DFT results

Calculations on WCr3Al2C2 in P3m1 with PBE yield a cell volume per atom of 11.8 Å³/atom.
Calculations on CdZn4S4Se in R3m (biaxially strained by +0.75% in the (0001) plane) with PBEsol yield a cell volume per atom of 21.1 Å³/atom.
With PBEsol, we obtain for SiGe2P4 in P21/m a cell volume per atom of 22.4 Å³/atom.
Calculations on Nb2WMoSe8 in Pmm2 with GFN1-xTB (tight binding) yield a cell volume per atom of 18.4 Å³/atom.